We ran SevenNet-0+D3(BJ) (machine-learned potential) on ordered InGa$_{0.5}$Al$_{0.5}$O$_3$ [P$\bar{6}$m2] (+0.75% axial strain in the [0001] direction) and found that its V/N is 11.5 Å^3/atom.
When Y$_2$Ga$_2$AlN$_5$ [R$\bar{3}$m] is calculated with GGA-PBEsol, the V/N is 11.1 Å^3/atom.